DFT results

Formula	Space group	System	Method	Remark	Total spin moment per cell [μB]	Maximum spin magnetic moment on a single atom [μB]
trigonal InGa2As3	No. 156	neutral V_{As} (next to 1 Ga and 3 In), supercell size: 24 atoms	DFT-PBE	doubtful: the moment doesn't fit the electron count, so bands are partly filled on this k-mesh	0.666	0.042
orthorhombic Ag8SnSe6	No. 31	Co_{Ag} (site 3 of 5), sublattice concentration 1/16	DFT-PBE	doubtful: the moment doesn't fit the electron count, so bands are partly filled on this k-mesh	2.111	1.770
rock-salt CsCl	Fm-3m	S substituting for Cl, 1 in 16	DFT-r2SCAN	-	0.998	0.523
tetragonal ordered Si2.5Ge0.5N4	No. 82	In_{Si} (site 2 of 2), with 20% indium	PBE+D3(BJ)	-	0.999	0.116
rhombohedral GaAl5N6	No. 146	Mg_{Al} (site 3 of 3), sublattice concentration 1/20	DFT-r2SCAN	-	0.931	0.094
InGaS2	-	Cd substituting for Ga in a sheet, 1 in 9	DFT-r2SCAN	-	1	0.079
rhombohedral ordered Ga0.2Al0.8Sb	No. 160	Hg_{Al} (site 4 of 4), sublattice concentration 1/16	DFT-PBE	doubtful: the moment doesn't fit the electron count, so bands are partly filled on this k-mesh	0.527	0.048
rhombohedral NaLiTa2O6	No. 146	neutral V_{Ta} (site 1 of 2), supercell size: 40 atoms	DFT-PBEsol	-	1	0.277
cubic Na2MoO4	No. 227	neutral V_{Mo}, supercell size: 28 atoms	vdW-DF	-	6	1.454
tetragonal CaMnF4	No. 140	In_{Ca}, sublattice concentration 1/4	DFT-PBE	-	19	4.115
orthorhombic Ge2SnSiO8	No. 71	neutral V_{Ge}, supercell size: 36 atoms	DFT-PBEsol	-	3.916	0.485
EuPb3Te4	Pm-3m	Sb substituting for Te (next to 6 Pb), 6.25% Sb	revPBE	doubtful	27.75	6.993